Pb substituting for Ga (site 1 of 2) in In3GaAs4 (Cm) (1 in 6) was studied in HSE06 hybrid DFT (remark: doubtful: it includes the strain energy of another functional's geometry), where its substitution energy equals 1.26 eV.

Ti4PtZn (No. 123) was studied in rMS-RPBEl (remark: doubtful: it includes the strain energy of another functional's geometry), where its formation energy equals -0.47 eV per atom.

Within DFT-LDA, a (1 0 1) slab of CaGe3 (No. 139) (thickness t = 12.6 Å) is found to have a density of states within about 0.2 eV of the Fermi level of 0.426 states/eV per atom.

The (100) surface of GaAlBAs3 (Imm2) (7.5 Å film) was studied in r2SCAN meta-GGA, where its calculated band gap equals 0.38 eV.

Within MVS, a 2D sheet of HfVS2Se2 (No. 12) (thickness of 2 layers) is found to have a magnetic moment of 0.17 μB per atom.

The (110) surface of TaRu5Si4 (P4/mmm) (6.2 Å film) was studied in r2SCAN meta-GGA, where its calculated band gap equals 0.00 eV.

Au_Mg (site 2 of 3) in Mg3HgZn2S6 (No. 8) (substituted fraction x = 1/9) was studied in r2SCAN meta-GGA, where its substitution energy equals 4.54 eV.

Within r2SCAN meta-GGA, a neutral Te vacancy (site 1 of 4) in Hg3SeTe2 (P3m1) (36-atom cell) is found to have a calculated gap between filled and empty levels of 0.000 eV.

Mn_Cu in IrRhCuSi (No. 216) (substituted fraction x = 1/8) was studied in DFT-LDA (remark: doubtful: it includes the strain energy of another functional's geometry), where its substitution energy equals 0.26 eV.

Within DFT (PBEsol), the (110) surface of KNaPdSe2 (Cmc21) (14.3 Å film) is found to have an electron affinity of 3.71 eV.

Within DFT (PBEsol), a (0 0 1) slab of BaCa2Sn (No. 63) (thickness t = 13.5 Å) is found to have a density of states within about 0.2 eV of the Fermi level of 1.058 states/eV per atom.

Within DFT (PBEsol), a (1 1 0) slab of TaN (No. 109) (thickness t = 13.3 Å) is found to have a calculated smallest direct gap of 0.586 eV.

Ca2RhAgN (No. 123) was studied in HSE06 hybrid DFT, where its volume equals 19.4 Å³ per atom.

Within r2SCAN+rVV10, a (10-10) slab of MgRh2 (No. 194) (thickness t = 13.2 Å) is found to have a surface energy of 1.96 J/m².

Within MACE-MPA-0 (machine-learned potential), the (001) surface of Ti5O2 (C2/c) (8.0 Å film) is found to have a surface energy of 1.88 J/m².

Within HSE06 hybrid DFT, a (0 1 0) slab of TaPt5 (No. 12) (thickness t = 7.8 Å) is found to have a density of states within about 0.2 eV of the Fermi level of 0.455 states/eV per atom.

Nb2CoRuAl (No. 15) was studied in PET-OMat-S (machine-learned potential), where its shear modulus (Hill average) equals 46.36 GPa, its Young's modulus (Hill average) equals 128.4 GPa, its highest zone-centre vibration of the computed cell equals 398.2 cm⁻¹, its energy of mixing from Nb2Co2Al and Nb2Ru2Al in the Immm structure equals 3.123 meV/atom, its Poisson's ratio (Hill average) equals 0.385 and its longitudinal speed of sound in a polycrystal equals 5.590 km/s.

Neutral V_N (next to 2 Hf, 2 Ti and 2 Zr) in Hf3Zr3Ti2N8 (No. 8) (48 atoms per supercell, pure elements as reference) was studied in WC (remark: doubtful: it includes the strain energy of another functional's geometry), where its formation energy equals 3.85 eV.

A (1 0 0) slab of Cd2HgTe3 (No. 44) (thickness t = 9.2 Å) was studied in MS-B86bl, where its ionization energy equals 5.10 eV.

A (0 1 0) slab of Mg2Cd2S3Se (No. 8) (thickness t = 8.2 Å) was studied in TASK, where its electron affinity equals 2.53 eV.

YNbSe4 (No. 15) was studied in MACE-MPA-0 (machine-learned potential), where its formation energy equals -1.06 eV per atom.

MgCdPt4Ga2 (No. 65) was studied in PET-MAD-S 1.6 (machine-learned potential), where its formation energy equals -0.62 eV per atom.

Within HSE06 hybrid DFT, neutral Mo_Se (next to 2 Mo and 1 Nb) in NbMoS2Se2 (No. 2) (24 atoms per supercell, pure elements as reference) (remark: doubtful: it includes the strain energy of another functional's geometry) is found to have a formation energy of 3.82 eV.

The (111) surface of DyAl3 (Pm-3m) (7.3 Å film) was studied in r2SCAN meta-GGA, where its work function equals 3.67 eV.

CaMg4NbO6 (No. 12) was studied in SevenNet-0 (machine-learned potential), where its volume equals 10.9 Å³ per atom.

Te_P in GaAl4P4As (No. 82) (substituted fraction x = 1/16) was studied in r2SCAN meta-GGA, where its substitution energy equals 1.75 eV.

Within mBEEF, a (1 1 0) slab of HfTiMoPd (No. 99) (thickness t = 6.8 Å) is found to have a density of states within about 0.2 eV of the Fermi level of 0.941 states/eV per atom.

Na_Li in LiO (No. 136) (substituted fraction x = 1/16) was studied in HSE06 hybrid DFT, where its substitution energy equals 1.14 eV.

A (0 1 0) slab of InBi (No. 59) (thickness t = 14.1 Å) was studied in HISS+SOC (remark: doubtful: it includes the strain energy of another functional's geometry), where its surface energy equals 0.35 J/m².

Within HSE06 hybrid DFT, cubic Pu3Ga (remark: not the ground state) is found to have a density of states within about 0.2 eV of the Fermi level of 0.591 states/eV per atom, a spin polarisation near the Fermi level of 16.65 % and a largest spin moment on one atom of 5.285 μB.

RuPtNi2Al2 (No. 99) was studied in DFT-LDA, where its density of states within about 0.2 eV of the Fermi level equals 0.887 states/eV per atom.

Nb_Hf (site 2 of 4) in Hf4SnS3Se7 (No. 156) (substituted fraction x = 1/12) was studied in HSE06+D3(BJ) (remark: doubtful), where its calculated widest gap near the Fermi level equals 0.308 eV.